Computed values

Within DFT (r2SCAN), Mn2SnSb (Pmmn) is found to have a magnetic moment per atom of 1.73 μB/atom.
CsCrVF6 (Imma) was studied in DFT (r2SCAN), where its magnetic moment per atom equals 0.67 μB/atom.
Within DFT (PBE), RhPd2Pt6 (Immm) is found to have a magnetic moment per atom of 0.00 μB/atom.
Ca2CrAs2 (Ibam) was studied in DFT (r2SCAN), where its magnetic moment per atom equals 0.00 μB/atom.